DFT results

Formula	Symmetry	Method	Result
RhB	Pnma	r2SCAN	mass density 9.76 g/cc; cohesive energy of the solid 6.15 eV atom⁻¹; DOS at EF 0.101 per eV per atom
ReMo3Si8	C2/m	r2SCAN	mass density 7.30 g/cc; ΔE vs. competing phases 28 meV per atom; cohesive energy of the solid 5.57 eV atom⁻¹; DOS at EF 0.22 per eV per atom
SrGaSbO	Pnma	r2SCAN+rVV10	mass density 4.97 g/cc; ΔE vs. competing phases 61 meV per atom; cohesive energy of the solid 4.27 eV atom⁻¹
Ba4Bi2Se	I-42d	r2SCAN	mass density 6.04 g/cc; ΔE vs. competing phases 6 meV per atom; cohesive energy of the solid 3.69 eV atom⁻¹
NiFeTiZrSb2	P2_1/m	r2SCAN+rVV10	mass density 7.90 g/cc; ΔE vs. competing phases 146 meV per atom; cohesive energy of the solid 4.88 eV atom⁻¹; DOS at EF 0.40 per eV per atom
AgPO3	C2/c	r2SCAN	mass density 4.26 g/cc; ΔE vs. competing phases 31 meV per atom; cohesive energy of the solid 4.63 eV atom⁻¹
Nb2Hf3Sb3	P4/mmm	r2SCAN	mass density 10.27 g/cc; ΔE vs. competing phases 73 meV per atom; cohesive energy of the solid 5.40 eV atom⁻¹; DOS at EF 0.50 per eV per atom
W3TaLiSe2S6	P6_3/mmc	r2SCAN	mass density 7.39 g/cc; ΔE vs. competing phases -2 meV per atom; cohesive energy of the solid 5.34 eV atom⁻¹